DFT results

formula; system; functional; remark; result
AlN(0001) with a 3:4 ratio of adsorbed F to top-layer Al; "surface Al atom (bonded to 3 N, and to N of the adsorbate; 1.9 Å below the adsorbate-free surface's top heavy atom) beside intact adsorbed aniline, θ = 1.00 nm⁻²"; HSE06 ΔSCF on r2SCAN+rVV10 geometries; "its lab check passed, but had no case like this; the slab has an unscreened polarization field; the slab's own field lowers the top's lines by roughly 0.55 eV against the substrate's; its calibration, in a metal, may not carry over; a bond of the surface opens"; BE(Al 2p3/2) relative to E_vac of the surface prior to adsorption (single-line experimental calibration) 80.11 eV
bare α-quartz SiO2(0001), closed by siloxane bridges; Al atom (bonded to 3 Cl, and to O of the surface) of intact adsorbed AlCl3, θ = 0.70 nm⁻²; HSE06 ΔSCF on r2SCAN+rVV10 geometries; "its lab check passed, but had no case like this; its calibration, in a metal, may not carry over"; BE(Al 2p3/2) relative to E_vac of the surface prior to adsorption (single-line experimental calibration) 80.80 eV
hydroxylated α-Al2O3(0001), with 5.1 terminal OH and 5.1 bridging OH per nm²; "surface Al atom (bonded to 4 O, and to N of the adsorbate; 1.6 Å below the adsorbate-free surface's top heavy atom) beside intact adsorbed pyridine, coverage 0.73 per nm²"; r2SCAN ΔSCF on r2SCAN+rVV10 geometries; "its calibration, in a metal, may not carry over; a bond of the surface opens"; BE(Al 2p3/2) relative to E_vac of the surface prior to adsorption (single-line experimental calibration) 80.17 eV
bare (111)-oriented aluminum surface; "surface Al atom (bonded to 9 Al, and to Ta of the adsorbate; 0.1 Å below the adsorbate-free surface's top heavy atom; one of 2 alike) beside the adsorbed product of the step TaCl5 → TaCl4* + Cl*, θ = 0.91 nm⁻²"; PBEsol ΔSCF on r2SCAN+rVV10 geometries; "its lab check passed, but had no case like this; the product may have lower forms"; "EB(Al 2p3/2) (EF = 0, calibrated to one experimental line) 72.45 eV; XPS chemical shift of Al 2p3/2 from the substrate component -0.19 eV"
bare Si0.5Ge0.5(100), with buckled dimers (p(2×2)); Al atom (bonded to 3 Cl, and to Ge of the surface) of intact adsorbed AlCl3, coverage 0.82 per nm²; PBEsol ΔSCF on r2SCAN+rVV10 geometries; "its lab check passed, but had no case like this; one random arrangement of the alloy; its calibration, in a metal, may not carry over"; BE(Al 2p3/2) relative to E_vac of the surface prior to adsorption (single-line experimental calibration) 79.16 eV
clean wurtzite ZnO(10-10); "Al atom (in C4H10AlO; bonded to O and C, and to 2 O of the surface) of the adsorbed product of the step AlMe2(OiPr) → AlMe(OiPr)* + Me*, θ = 0.75 nm⁻²"; HSE06 ΔSCF on r2SCAN+rVV10 geometries; "its lab check passed, but had no case like this; its calibration, in a metal, may not carry over; the product may have lower forms"; BE(Al 2p3/2) relative to E_vac of the surface prior to adsorption (single-line experimental calibration) 78.85 eV
pristine RuAl (110) facet; "surface Al atom (bonded to 6 Ru and 3 Al, and to Ru of the adsorbate; 0.2 Å below the adsorbate-free surface's top heavy atom; one of 2 alike) beside intact adsorbed (benzene)(1,3-cyclohexadiene)ruthenium, θ = 1.00 nm⁻²"; PBEsol ΔSCF on r2SCAN+rVV10 geometries; "its lab check passed, but had no case like this; partly dissociated, with a bond stretched by over 18%; its calibration, in a metal, may not carry over; at best metastable, as a reacted form is lower"; EB(Al 2p3/2) (EF = 0, calibrated to one experimental line) 71.59 eV
pristine MgO (100) facet; Al atom (bonded to O and 2 C, and to O of the surface) of intact adsorbed AlMe2(OiPr), θ = 0.71 nm⁻²; HSE06 ΔSCF on r2SCAN+rVV10 geometries; "its lab check passed, but had no case like this; its calibration, in a metal, may not carry over"; BE(Al 2p3/2) relative to E_vac of the surface prior to adsorption (single-line experimental calibration) 77.16 eV
amorphous HfO2 surface at a coverage of 6.7 OH per nm²; Al atom (bonded to C and 2 Cl, and to 2 O of the surface) of intact adsorbed AlMeCl2, θ = 0.84 nm⁻²; r2SCAN ΔSCF on r2SCAN+rVV10 geometries; "its lab check passed, but had no case like this; one small patch, and a learned potential made the glass; partly dissociated, with a bond stretched by over 18%; its calibration, in a metal, may not carry over"; BE(Al 2p3/2) relative to E_vac of the surface prior to adsorption (single-line experimental calibration) 78.55 eV
amorphous InGaZnO4 surface at a coverage of 6.9 OH per nm²; "Al atom (in AlCl; bonded to Cl, and to 3 O of the surface) of the adsorbed product of the step O-H* + O-AlMeCl* → (O)2AlCl* + CH4 (earlier: AlMe2Cl monomer binds at O-H and loses Me as CH4), θ = 0.86 nm⁻²"; PBEsol ΔSCF on r2SCAN+rVV10 geometries; "its lab check passed, but had no case like this; one small patch, and a learned potential made the glass; the surface is metastable, as it has a lower form; its calibration, in a metal, may not carry over; the product may have lower forms"; BE(Al 2p3/2) relative to E_vac of the surface prior to adsorption (single-line experimental calibration) 78.24 eV
(2×1)-reconstructed Si(100) surface with one Si–NH2 and one Si–H per dimer, all Si–NH2 on the same side of the row; Al atom (bonded to 3 C, and to N of the surface) of intact adsorbed AlMe3, θ = 0.85 nm⁻²; HSE06 ΔSCF on r2SCAN+rVV10 geometries; "its lab check passed, but had no case like this; its calibration, in a metal, may not carry over"; BE(Al 2p3/2) relative to E_vac of the surface prior to adsorption (single-line experimental calibration) 76.16 eV
bare (0001) β-Si3N4; Al atom (bonded to 3 N of the surface) of reacted AlEt3 (split into Al (on N) and 3 × C2H5 (on Si)), θ = 0.67 nm⁻²; r2SCAN ΔSCF on r2SCAN+rVV10 geometries; "its lab check passed, but had no case like this; the surface is metastable, as it has a lower form; its calibration, in a metal, may not carry over; other products may be lower"; BE(Al 2p3/2) relative to E_vac of the surface prior to adsorption (single-line experimental calibration) 80.29 eV
(3OH + H2O)/GaN(0001) with one adsorbate on each top-layer Ga; "Al atom (in C2H6Al; bonded to 2 C, and to 2 O of the surface) of the adsorbed product of the step O-H* + AlMe3 → O-AlMe2* + CH4, θ = 0.95 nm⁻²"; PBEsol ΔSCF on r2SCAN+rVV10 geometries; "its lab check passed, but had no case like this; the slab has an unscreened polarization field; the surface is metastable, as it has a lower form; the slab's own field lowers the top's lines by roughly 0.2 eV against the substrate's; its calibration, in a metal, may not carry over; the product may have lower forms"; BE(Al 2p3/2) relative to E_vac of the surface prior to adsorption (single-line experimental calibration) 78.12 eV
TiN(111) with a complete NH monolayer at the would-be N positions; "Al atom (in C4H10AlO; bonded to O and C, and to 2 N of the surface) of the adsorbed product of the step N-H* + AlMe2(OiPr) → N-AlMe(OiPr)* + CH4, θ = 1.08 nm⁻²"; PBEsol ΔSCF on r2SCAN+rVV10 geometries; "its lab check passed, but had no case like this; an idealized termination; its calibration, in a metal, may not carry over; the product may have lower forms; the hole is probably overscreened in this small cell"; EB(Al 2p3/2) (EF = 0, calibrated to one experimental line) 73.23 eV